compound & space group & case & theory & remark & result \\
\hline
RuSi (ruthenium monosilicide) & Pm$\bar{3}$m & germanium interstitial (Ge$_\text{i}$) & RPBE on r²SCAN geometries & not checked against measurements; it pushes an atom of Si off its site & solution energy (against bulk Ge) 6.90 eV \\
dissociation of gaseous Cr(C$_{6}$H$_{6}$)(CO)$_{3}$ into Cr(CO)$_{3}$ and C$_{6}$H$_{6}$ & - & - & PBE0-D3(BJ)//ωB97X-D3(BJ) & not checked against measurements; the double hybrid and the other functionals disagree; a ground state's spin is unsure & bond dissociation energy at 0 K 2.67 eV \\
Ga vacancy near the interface of a HfO$_{2}$ layer on a GaAs(110) substrate & - & d = 5.0 Å from interface 2 into GaAs, bottom (110) face of GaAs facing HfO$_{2}$, 4-fold As coordination & TASK & one site in one model; the defect moves or rebonds away from this site; a broken-symmetry spin state; the same calculation in HSE06 missed its lab check & effective correlation energy U (charge 0) -0.93 eV; effective correlation energy U (charge -1) 0.47 eV \\
amorphous In-Ga-Zn oxide (In:Ga:Zn = 3:2:1) & - & O atom (neighbours Ga at 1.87 Å (which has 3 O), In at 2.14 Å (5 O), In at 2.28 Å (6 O), In at 2.49 Å (5 O); 2.58 Å from the defect) at an O vacancy with one H 3.4 Å away (charge 0; as H on metal; the missing O was bonded to 2 In and 2 Ga; the metals nearest to the vacant site are Ga at 1.9 Å, In at 2.0 Å, Zn at 2.2 Å, Ga at 2.9 Å and Zn at 3.7 Å) & LAK on r²SCAN geometries & a learned potential made the glass; this form is never the stable one in HSE06 & net s spin on the atom (in its PAW sphere) 0.008 electrons; net p spin on the atom (in its PAW sphere) 0.127 electrons \\
Ru (ruthenium metal) & P6$_{3}$/mmc & (0001)[2$\bar{1}$$\bar{1}$0] shear loading, all other σ$_{ij}$ = 0 & r²SCAN & past the first instability in r2SCAN & true shear stress (at 10.5% shear strain) 17.3 GPa; true shear stress (at 14% shear strain) 19.4 GPa; true shear stress (at 15.9% shear strain) 19.7 GPa; true shear stress (at 17.5% shear strain) 19.5 GPa; true shear stress (at 18.4% shear strain) 19.1 GPa; true shear stress (at 19.2% shear strain) 18.6 GPa \\
4H-carborundum & - & carbon–sulfur defect pair (C$_\text{i}$–S$_\text{C}$), at a hexagonal (h) C lattice site, total spin moment 1 μB in the +1 charge state and 0 μB in the 0 charge state, a metastable rather than ground state in the +1 charge state & HISS & it has rearranged away from the named sites; such values missed their lab check & relaxation energy (charge +1, from the geometry of charge 0) 0.85 eV; relaxation energy (charge 0, from the geometry of charge +1) 0.95 eV \\
amorphous ternary oxide containing gallium and zinc in a mole ratio of 2 to 1 & - & Ga atom (neighbours O at 1.84, 1.84, 1.90 and 2.00 Å; nearest metal Zn at 2.80 Å; 2.71 Å from the defect) at an O vacancy (charge +1; the missing O was bonded to 2 Ga and 1 Zn; nearest metals Ga at 1.9 Å, Zn at 2.2 Å, Ga at 2.7 Å, Ga at 3.1 Å and Ga at 3.3 Å) & r²SCAN & not checked against measurements; a learned potential made the glass; this method's Ga and In couplings were 30 to 70% too small in two measured radicals; the isotropic part lacks core polarization; this form is never the stable one in HSE06 & isotropic ⁶⁹Ga hyperfine coupling 46.1 MHz; principal ⁶⁹Ga hyperfine value (smallest in size) 45.8 MHz; principal ⁶⁹Ga hyperfine value (middle in size) 46.2 MHz; principal ⁶⁹Ga hyperfine value (largest in size) 46.5 MHz \\
hydrogen-occupied oxygen vacancy (one H) in a-In-Hf-Zn-O, metal atomic ratio In:Hf:Zn = 3:1:2 & - & q = -1, d(H–Zn) = 1.52 Å, d$_{min}$(H···O) = 2.54 Å & r²SCAN & a learned potential made the glass; this method's wavenumbers just missed their lab check & highest harmonic wavenumber of H 1919 cm-1; Bader charge of H -0.37 e \\
β-Si3N4(0001) with 6.0 NH2 and 6.0 NH per nm² & - & etch step (*N)2(*NH)Sn(NH2) + HCl(g) → (*N)2(*NH)SnCl + NH3(g) (HCl replacing NH2; Sn in place of the reacting Si atom), 1.50 nm² cell & r²SCAN+rVV10 & not checked against measurements & reaction energy (from the separated reactants to the separated products) -1.02 eV; reaction energy (from the separated reactants to the adsorbed products, before desorption) -1.12 eV; desorption energy of the gaseous product 0.10 eV \\
Ni_i in amorphous AlN & - & defect charge +1, ensemble average over cells & PBEsol on r²SCAN geometries & not checked against measurements; a learned potential made the glass; a lower path may be missing & barrier to migrate 10 Å from its lowest site 2.43 eV \\
aqueous conversion of [Co(C6H18N4)(H2O)2]²⁺ (octahedral, quartet, ligand bound by 4 amine N) to [Co(C6H18N4)(H2O)]²⁺ (square pyramidal, doublet, ligand bound by 4 amine N) & - & balanced by liquid water; ligand, in any protonation state: triethylenetetramine & r²SCAN-D4/SMD//B3LYP-D4 with no outer waters & not checked against measurements & standard Gibbs energy change at 25 °C -7.9 kJ/mol \\
pre-reaction complex for the gas-phase abstraction reaction RhH(CO)$_{4}$ + O → Rh(CO)$_{4}$ + OH & - & spin triplet & PW6B95-D3(BJ)//ωB97X-D3(BJ) & not checked against measurements & enthalpy at 298 K relative to the separated reactants -47.4 kJ/mol \\
amorphous InGaZnO$_{4}$ with 6.9 OH/nm² & - & band of the bend of OH bonded to Hf and In (the higher in wavenumber of 2 such; one mode per cell) at the reacting site before the step O-H* + O-HfCl3* → (O)2HfCl2* + HCl (earlier: HfCl4 binds at O-H and loses Cl as HCl), in-plane cell area of 1.2 nm² & PBEsol & not checked against measurements; one small patch, and a learned potential made the glass; rough, from few k-points & infrared intensity (per cell, summed over both in-plane directions) 92 km/mol \\
bixbyite yttrium(III) oxide & - & zirconium–fluorine defect pair (Zr$_\text{Y}$–F$_\text{O}$), lowest-energy configuration for each charge state & HSE06 & the supercell may bias an open shell's anisotropy; not checked against measurements & slope of the formation energy with tensile biaxial strain in the (001) plane (charge -1, Fermi level at the valence band top, minimum over orientations) -59 meV/%; slope of the formation energy with tensile biaxial strain in the (001) plane (charge -1, Fermi level at the valence band top, maximum over orientations) -22 meV/%; slope of the formation energy with tensile strain under uniaxial stress along [110] (charge -1, Fermi level at the valence band top, minimum over orientations) -47 meV/%; slope of the formation energy with tensile strain under uniaxial stress along [110] (charge -1, Fermi level at the valence band top, maximum over orientations) 23 meV/% \\
cleavage of adsorbed CH$_{3}$CH(CH$_{3}$)NCCH$_{3}$ into adsorbed CH$_{3}$CH(CH$_{3}$)NCCH$_{2}$ and H on NiSi(010) & - & - & non-spin-polarized r²SCAN+rVV10//rev-vdW-DF2 & the same calculation in rev-vdW-DF2 missed its lab check; these minima needn't be the lowest & forward barrier from the local minimum just before the transition state 0.919 eV; reverse barrier from the local minimum just after the transition state 0.343 eV \\
an extra Ir atom in amorphous LaAlO3 & - & charge +3, Fermi level at mid-gap, mean over cells' lowest sites & r²SCAN & not checked against measurements; a learned potential made the glass & solution energy (against bulk Ir) 4.18 eV; solution energy (against a free Ir atom) -2.92 eV \\
non-crystalline In–Ga–Zn oxide with [In]:[Ga]:[Zn] = 2:1:1 & - & O atom (bonded to 1 In, 1 Ga and 2 Zn; 3.10 Å from the defect) at an O vacancy (charge +2; the missing O was bonded to 1 In, 2 Ga and 1 Zn; nearest metals Ga at 2.1 Å, Ga at 2.3 Å, In at 2.7 Å, Ga at 3.0 Å and Zn at 3.0 Å) & LAK on r²SCAN geometries & such values missed their lab check; a learned potential made the glass; includes a lasting rearrangement of the glass & quadrupole coupling C_Q of ¹⁷O -2.95 MHz \\
Ge (germanium) & - & zinc interstitial (Zn$_\text{i}$), at the measured lattice, charge +1, spin 1/2, about Td symmetry, nucleus: Ge with 4 Ge at 2.44 to 2.45 Å, 4.71 Å from the atom with the most spin, mean of 12 alike & r²SCAN on HSE06 geometries & probably depends on the cell's size; the isotropic part lacks core polarization & isotropic ⁷³Ge hyperfine coupling a -3.46 MHz; axial ⁷³Ge hyperfine coupling b (A∥ = a + 2b) -0.41 MHz \\
amorphous In-Ga-Zn oxide (In:Ga:Zn = 5:1:6) & - & In atom (bonded to 6 O at 2.15 to 2.25 Å), defect-free, quenched sample 7 & r²SCAN & such values missed their lab check, which had only other elements; a learned potential made the glass & quadrupole coupling C_Q of ¹¹⁵In -145 MHz; field-gradient asymmetry η 0.53 \\
non-crystalline In–Ga–Zn oxide with [In]:[Ga]:[Zn] = 2:1:3 & - & O atom (bonded to 2 In, 1 Ga and 1 Zn; 2.77 Å from the defect) at an O vacancy holding one H (charge -1; as H on metal; the missing O was bonded to 2 In and 1 Ga; nearest metals In at 1.9 Å, Ga at 1.9 Å, In at 2.4 Å, Zn at 2.6 Å and Zn at 3.3 Å) & r²SCAN & such values missed their lab check; a learned potential made the glass; it may ionize in a larger cell; metals trap two of the electrons, and in HSE06 such forms are almost never as stable as charge +1 & quadrupole coupling C_Q of ¹⁷O -2.57 MHz; field-gradient asymmetry η 0.85 \\
bilayer of BiTeBr (Te-Bi-Br from the bottom) on BiTeBr (Br-Bi-Te from the bottom) midway between AcB CaB and AcB AbC stacking & - & registry given bottom first, anions in caps & HSE06-D3(BJ) on r²SCAN+rVV10 geometries & not checked against measurements; sensitive to the layer spacing, which this method didn't relax & energy relative to AcB CaB stacking 41.48 meV per unit cell \\
C & Fd-3m & Y on C's site, net spin 0 μB at charge +1 and 1 μB at charge 0 & r²SCAN & the spin is unsure; may be a broken-symmetry spin state; such values missed their lab check & relaxation energy (charge +1, from the geometry of charge 0) 0.08 eV; Huang Rhys factor (charge +1, from the geometry of charge 0) 1.3; effective phonon energy (charge +1, along the +1/0 configuration coordinate) 62 meV; relaxation energy (charge 0, from the geometry of charge +1) 0.08 eV; Huang Rhys factor (charge 0, from the geometry of charge +1) 1.3; effective phonon energy (charge 0, along the +1/0 configuration coordinate) 62 meV \\
2D NbOF$_{2}$ (monolayer, NbOI$_{2}$ prototype) & - & coherent P → −P switching at fixed lattice parameters, s the all-atom path length & r²SCAN+rVV10 & not checked against measurements & energy relative to the start at s = 0.12 Å 0.3 meV per 8-atom cell; energy relative to the start at s = 0.26 Å -3.9 meV per 8-atom cell; energy relative to the start at s = 0.35 Å -4.8 meV per 8-atom cell; energy relative to the start at s = 0.49 Å -5.7 meV per 8-atom cell; energy relative to the start at s = 0.61 Å 2.4 meV per 8-atom cell; energy relative to the start at s = 0.69 Å 0.1 meV per 8-atom cell \\
clean monoclinic ZrO$_{2}$($\bar{1}$11) surface & - & O atom (bonded to O and 2 Zr of the surface) of adsorbed atomic O, adsorption density 0.75 nm⁻² & r²SCAN ΔSCF on r²SCAN+rVV10 geometries & its lab check passed, but had no case like this & initial-state part of the O 1s shift (relative to the substrate's own line) 1.99 eV \\
zinc-blende GaAs & F-43m & B on Ga's site next to O on As's site, charge -1, Cs symmetry, local vibrational mode: the 4th highest of 4 & r²SCAN & - & share of the mode's kinetic energy (on the defect's B) 0.55; share of the mode's kinetic energy (on the defect's O) 0.29; share of the mode's kinetic energy (on an As 2.13 Å from the defect's B, the higher in share of 2 such) 0.04; share of the mode's kinetic energy (on an As 2.13 Å from the defect's B, the lower in share of 2 such) 0.04; share of the mode's kinetic energy (on a Ga 1.98 Å from the defect's O) 0.04; angle of the motion from a ⟨111⟩ direction (for the defect's B) 10 degrees \\
fluorinated monoclinic HfO$_{2}$(001) with 7.6 × 10¹⁴ bridging F atoms/cm² & - & C atom (bonded to H, 2 C and Ru, and to Hf of the surface) of intact adsorbed Ru(EtCp)2, adsorption density 0.95 nm⁻² & r²SCAN ΔSCF on r²SCAN+rVV10 geometries & its lab check passed, but had no case like this; one of several forms of this termination; the surface is metastable, as it has a lower form & core-level C 1s binding energy (from the vacuum level of the adsorbate-free surface, calibrated to one measured line) 289.76 eV \\
Mg-doped Σ5 (001) twist grain boundary of fcc Rh & - & replacing Rh, 1.38 solute atoms per nm² & LAK + Landauer transport & the same calculation in r2SCAN missed its lab check on pure metals' clean boundaries; may not be converged & specific resistance added to the clean boundary's 0.060 fΩ m²; specific resistance 0.435 fΩ m²; mean electron reflection probability 51.1 %; Landauer conductance per area 1.174 ×10¹⁵ S/m² \\
Ti incorporated on the Si sublattice at the CoSi$_{2}$/3C-SiC coincidence interface (both crystals (111)-oriented and Si-terminated) & - & one impurity atom per 1.10 nm², near-coincidence match of 9:13 surface cells, in-plane rotation 13.9°, misfit accommodated by straining SiC 1.5% and 1.5% & RPBE & the same calculation in r2SCAN missed its lab check; an idealized interface, with no sites tried inside the SiC & Rice-Wang change in the work of separation per solute atom (negative if embrittling) (solute on the CoSi2 fracture surface) 0.22 eV \\
pristine W(110) & - & I atom (bonded to 3 W of the surface) of reacted HI (split into I (on W) and H (on W)), adsorption density 0.88 nm⁻² & r²SCAN ΔSCF on r²SCAN+rVV10 geometries & not checked against measurements; other products may be lower & core-level I 3d5/2 binding-energy shift (relative to I bonded to H in gaseous HI, after adding the adsorbate-free surface's work function) -2.36 eV; initial-state part of the I 3d5/2 shift (relative to I bonded to H in gaseous HI, after adding the adsorbate-free surface's work function) 1.47 eV; final-state (screening) part of the I 3d5/2 shift (relative to I bonded to H in gaseous HI, after adding the adsorbate-free surface's work function) -3.83 eV \\
hydroxylated α-Al$_{2}$O$_{3}$(0001) surface bearing 15.3 bridging OH per nm² & - & reaction O-Ta(NMe2)4* + H2O → O-Ta(NMe2)3(OH)* + HNMe2 (co-reactant's ligand exchange; following O-H* + Ta(NMe2)5 → O-Ta(NMe2)4* + HNMe2; the grafted Ta is bonded to one O of the surface), in-plane supercell area of 1.37 nm² & r²SCAN+rVV10 & - & H-N distance at the transition state (a bond that the reaction forms) 1.60 Å; Ta-O distance at the transition state (a bond that the reaction forms) 2.19 Å; O-H distance at the transition state (a bond that the reaction breaks) 1.05 Å; Ta-N distance at the transition state (a bond that the reaction breaks) 2.26 Å; lower bound on the transition state's imaginary frequency 274 cm-1 \\
MoP (molybdenum monophosphide) & P$\bar{6}$m2 & unsupported 1.13-nm-thick nanosheet with (11$\bar{2}$0) faces, made, 7 layers of atoms, upper face decorated with ordered oxygen adatoms at an areal density of 5.6 nm⁻² & PBEsol on rescaled r²SCAN geometries & functionals differ widely on its moments & density of states at the Fermi level (per atom of the conductor) 0.531 states/(eV atom) \\
CoCp(CO)2 adsorbed on fluorinated rutile SnO2(110), with 4.7 terminal F and 4.7 bridging F per nm² & - & coverage 0.78 per nm², intact & r²SCAN+rVV10 & the gap nearly closes, so it's sensitive to the cell and method & net Bader charge on the adsorbate 0.94 e; vacuum level shift on adsorption -3.21 eV; magnitude of the adsorbate's Hirshfeld spin moment 0.92 μB \\